Computed values

DFT-PBEsol predicts that the band of the O-H stretch of hydrogen-bonded OH bonded to Hf and Si (mixed with the O-H stretch of hydrogen-bonded OH bonded to Si; one mode per cell) at the reacting site after the step O-HfI3* + H2O → O-HfI2(OH)* + HI (earlier: HfI4 binds at O-H and loses I as HI) on α-cristobalite SiO$_2$(101) surface with 4.9 single silanol groups per nm² (1.6 nm² cell) (remark: not checked against measurements; the product may have lower forms; rough, from few k-points) has an integrated IR absorption intensity per cell, summed over both in-plane polarisations of 2500 km/mol.